DFT results

Crystal  Symmetry  Case  Method  d_min(Y–O), q = +1 [angstrom]  Displacement of Y from the lattice site in charge state +1 [angstrom]
MgZnO2  Pmc21  Y on Mg's site, an ordered alloy  DD-RSH-CAM  2.11  0.09